Within LDA (VWN), MgCdZn<sub>2</sub>O<sub>4</sub> (space group #119) (remark: doubtful: the gap is so narrow that the bands may be inverted) is found to have a reciprocal of the direction-averaged inverse hole effective mass of 0.678 mₑ.
Sc<sub>3</sub>Ga<sub>2</sub>Al<sub>2</sub>N<sub>7</sub> (space group #166) was studied in TASK, where its reciprocal of the direction-averaged inverse hole effective mass equals 0.595 mₑ.
Bi<sub>4</sub>S<sub>4</sub>Br<sub>2</sub>ICl (space group #42) was studied in r²SCAN+D3(BJ), where its reciprocal of the direction-averaged inverse hole effective mass equals 0.572 mₑ and its maximum zone-centre phonon frequency ω<sub>max</sub> of the modelled cell equals 284.1 1/cm.
BiSb<sub>3</sub>P<sub>4</sub>Se<sub>4</sub> (space group #1) was studied in r²SCAN+D3(BJ) (remark: doubtful), where its reciprocal of the direction-averaged inverse hole effective mass equals 0.641 mₑ.
MgB<sub>2</sub>S<sub>4</sub> (space group #87) was studied in r²SCAN+D3(BJ)-ATM, where its reciprocal of the direction-averaged inverse hole effective mass equals 0.666 mₑ.
H<sub>4</sub>CrO<sub>2</sub>Br<sub>2</sub> (space group #12) was studied in HSE06 (remark: doubtful: it relaxed to a cell whose proportions differ from the given one's by over 8%), where its reciprocal of the direction-averaged inverse hole effective mass equals 1.778 mₑ and its highest spin moment of any atom equals 3.719 Bohr magnetons.
ZnSnO<sub>3</sub> (space group #38) was studied in AM05+U (remark: doubtful), where its reciprocal of the direction-averaged inverse hole effective mass equals 1.447 mₑ.
Within optB88-vdW, Sr<sub>4</sub>SeSBr<sub>4</sub> (space group #12) is found to have a reciprocal of the direction-averaged inverse hole effective mass of 0.813 mₑ, a Hill-averaged shear modulus G<sub>H</sub> of 12.94 GPa, a VRH-averaged elastic modulus E of 32.94 GPa, a maximum zone-centre phonon frequency ω<sub>max</sub> of the modelled cell of 208.1 1/cm and a Poisson's ratio ν<sub>H</sub> in the Hill approximation of 0.273.
CsK<sub>2</sub>Br<sub>3</sub> (space group #139) was studied in r2SCAN (remark: doubtful), where its reciprocal of the direction-averaged inverse hole effective mass equals 1.503 mₑ.
YAgSe<sub>2</sub> (space group #164) was studied in mTASK, where its reciprocal of the direction-averaged inverse hole effective mass equals 0.370 mₑ.
MgHgTe<sub>2</sub> (space group #31) was studied in PBEsol, where its reciprocal of the direction-averaged inverse hole effective mass equals 0.077 mₑ, its Hill-averaged shear modulus G<sub>H</sub> equals 13.00 GPa, its VRH-averaged elastic modulus E equals 34.84 GPa, its Poisson's ratio ν<sub>H</sub> in the Hill approximation equals 0.340 and its polycrystalline longitudinal sound velocity equals 2.897 km/s.
Within MGGAC, Rb<sub>2</sub>PdH<sub>6</sub> (space group #225) (remark: doubtful) is found to have a reciprocal of the direction-averaged inverse hole effective mass of 4.353 mₑ.
Within PBEsol, BaCdH<sub>2</sub>O<sub>2</sub>At<sub>2</sub> (space group #8) is found to have a reciprocal of the direction-averaged inverse hole effective mass of 1.069 mₑ, a Hill-averaged shear modulus G<sub>H</sub> of 6.68 GPa, a VRH-averaged elastic modulus E of 18.12 GPa, a Poisson's ratio ν<sub>H</sub> in the Hill approximation of 0.357 and a polycrystalline longitudinal sound velocity of 2.239 km/s.
HgScOSe (space group #12) was studied in PBEsol, where its reciprocal of the direction-averaged inverse hole effective mass equals 0.554 mₑ, its Hill-averaged shear modulus G<sub>H</sub> equals 25.94 GPa, its VRH-averaged elastic modulus E equals 66.25 GPa, its Poisson's ratio ν<sub>H</sub> in the Hill approximation equals 0.277 and its polycrystalline longitudinal sound velocity equals 3.317 km/s.
Within r2SCAN, SrPbTeO<sub>6</sub> (space group #149) is found to have a reciprocal of the direction-averaged inverse hole effective mass of 4.582 mₑ.
Rb<sub>2</sub>MgI<sub>3</sub>Cl (space group #71) was studied in r²SCAN+D3(BJ)-ATM (remark: doubtful), where its reciprocal of the direction-averaged inverse hole effective mass equals 1.779 mₑ.
Within PBEsol, Ti<sub>2</sub>CN<sub>4</sub> (space group #164) is found to have a reciprocal of the direction-averaged inverse hole effective mass of 1.004 mₑ, a Hill-averaged shear modulus G<sub>H</sub> of 27.59 GPa, a VRH-averaged elastic modulus E of 78.85 GPa, a c<sub>11</sub> of 218.8 GPa and a c<sub>12</sub> of 164.9 GPa.
Within r²SCAN+rVV10, BaAg2TiF8 (space group P2/m) (remark: doubtful) is found to have a reciprocal of the direction-averaged inverse hole effective mass of 4.061 mₑ.
Within LDA+SOC, MnAlSi (space group I4mm) (remark: doubtful) is found to have a reciprocal of the direction-averaged inverse hole effective mass of 1.075 mₑ.
Within mBEEF, BaBi<sub>2</sub>S<sub>4</sub> (space group #166) is found to have a reciprocal of the direction-averaged inverse hole effective mass of 0.923 mₑ.
Within r2SCAN, Fr2NbSeCl5 (space group I4mm) is found to have a reciprocal of the direction-averaged inverse hole effective mass of 1.733 mₑ.
Within v2-sregTM, Cl1 K2 O1 Rb1 (space group #127) is found to have a reciprocal of the direction-averaged inverse hole effective mass of 1.137 mₑ.
Within HSE06, HfTi<sub>2</sub>C<sub>3</sub> (space group #156) (remark: doubtful) is found to have a reciprocal of the direction-averaged inverse hole effective mass of 0.806 mₑ.
Ba<sub>3</sub>NP (space group #194) was studied in r2SCAN, where its reciprocal of the direction-averaged inverse hole effective mass equals 0.324 mₑ.